First-principles data

We ran PBEsol on MgTi11Si8 (#83) (-1.6% (001) biaxial strain) and found that its mean density of states in a window of roughly ±0.4 eV centred on E_F is 0.752 states/eV per atom.

When a free-standing 2D crystal of CoCrS2Cl2 is calculated with optB88-vdW, the net magnetization is 0.5 μ_B/atom.

When InBN2 (P3m1) is calculated with AM05, the average volume per atom is 11 Å3/atom.

We ran PET-OMAD-S (machine-learned potential) on a sheet of TiS2 and found that its lowest zone-center optical phonon frequency (negative if imaginary) is 138.0 cm⁻¹.

We ran PBEsol on Cs2SnCl3I3 (#160) and found that its directionally averaged hole effective mass (harmonic mean) is 0.583 m_0.

When Ti2HfCN2 (#44) is calculated with PET-OMAD-S (machine-learned potential), the average volume per atom is 10 Å3/atom.

When Sr2GaSbO6 (Fm-3m) is calculated with MACE-MPA-0 (machine-learned potential), the average volume per atom is 13 Å3/atom.

We ran PET-MAD-S 1.6 (machine-learned potential) on Au4NF (#215) (P = 2.5 GPa) and found that its average volume per atom is 18 Å3/atom.

When TiTaO4 (#115) is calculated with SevenNet-l3i5 (machine-learned potential), the ΔE_f is -2.7 eV atom⁻¹.

When AgAl (#59) is calculated with revPBE, the mean density of states in a window of roughly ±0.2 eV centred on E_F is 0.239 states/eV per atom and the ⟨v_F⟩ is 9.473 10⁵ m/s.

When TiTaSi4 (#22) (biaxially strained by -4.5% in the (001) plane, cell otherwise fixed) is calculated with PBE, the average nearest-neighbor distance is 2.516 angstrom, the min. Ta–1NN distance is 2.560 angstrom and the longest Ta bond length in the first coordination shell is 2.691 angstrom.

We ran PBE on PbZnS2 (P3m1) and found that its theoretical VBM–CBM gap is 0.9 eV.

We ran PET-OMat-S (machine-learned potential) on Zn4SnSe5 (#139) and found that its ΔE_f is -0.4 eV atom⁻¹.

We ran r2SCAN on YbSi (Cmcm) (remark: without LO-TO splitting) and found that its highest-frequency Γ mode without LO–TO splitting is 392 cm⁻¹.

When CaAgGaSb2 (#156) (biaxially strained by +2% in the (0001) plane, cell otherwise fixed) is calculated with PBEsol, the mean density of states in a window of roughly ±0.2 eV centred on E_F is 0.288 states/eV per atom, the energy relative to the unstrained structure is 6.031 meV per atom and the average in-plane stress (tensile positive) is 1.896 GPa.

When MgZnHf2O6 (#146) is calculated with PBE, the effective mass of electrons is 0.43 m_0.

When Ga2SiO5 (#62) is calculated with PBE, the unit-cell edge length a is 8.023 angstrom, the b-axis length is 5.990 angstrom, the cell parameter along the c axis is 7.805 angstrom, the crystallographic density D_x is 4.383 g/cm^3 and the average nearest-neighbor distance is 1.721 angstrom.

We ran PBE on LuSiGeNbO8 (#119) (in the unit cell of LaSiGeNbO8) and found that its directionally averaged hole effective mass (harmonic mean) is 3.102 m_0.

When Cs5Sr2As3 (I4/mmm) (+1.5% biaxial strain in the (100) plane) is calculated with PET-MAD-S 1.6 (machine-learned potential), the energy relative to the unstrained structure is 1.931 meV per atom and the average in-plane stress (tensile positive) is 0.467 GPa.

We ran PBEsol on Pt2Ti2GeSi3 (#6) and found that its mean density of states in a window of roughly ±0.2 eV centred on E_F is 0.614 states/eV per atom.

When Hf2NbTiO8 (P-42m) is calculated with CHGNet 0.3.0 (machine-learned potential), the elastic tensor component C44 is 35.56 GPa, the Hill-averaged Poisson ratio is 0.392, the longitudinal sound speed in the polycrystalline material is 5.900 km s⁻¹, the polycrystalline transverse sound velocity is 2.491 km s⁻¹ and the elastic-constant Debye temperature T_D is 378.0 K.

We ran WC on CoNiAl2 (#10) (+1.5% (010) biaxial strain) and found that its mean density of states in a window of roughly ±0.2 eV centred on E_F is 0.701 states/eV per atom, its ⟨v_F⟩ is 3.378 10⁵ m/s, its spin polarization ratio near the Fermi energy is -36.78 % and its max. atomic spin moment m_s is 0.736 μB.

When K2Pb2CS (#156) is calculated with r2SCAN, the mean density of states in a window of roughly ±0.2 eV centred on E_F is 0.837 states/eV per atom.

When GeZr2O6 (#21) is calculated with PBE+U, the theoretical VBM–CBM gap is 4.6 eV.